First-principles data

Calculations on substitutional Zr on the Nb site in NbTaN in P-3m1 (1/8 substitution) with r²SCAN-L (remark: doubtful: it includes the strain energy of another functional's geometry) yield a substitution energy E_sub of -0.6 eV.
With rVV10, we obtain for a (0001)-cut slab of PdRh (thickness ≈ 9 Å, indexed as {0001} in the underlying hexagonal cell, Au substituted for the outermost Pd) a calculated band-gap energy of 0.0 eV.